First-principles data

Formula; System; Theory; Remark; Average bond length for the stretching mode [Å]
α-cristobalite SiO2(101) with 4.9 single silanols per nm²; band of the symmetric C-H stretch of CH3 bonded to C (6 modes per cell) at the reacting site after the step O-H* + Hf(OiPr)4 → O-Hf(OiPr)3* + iPrOH, 1.6 nm² cell; PBEsol; "another conformer than in r2SCAN+rVV10; the product may have lower forms"; 1.104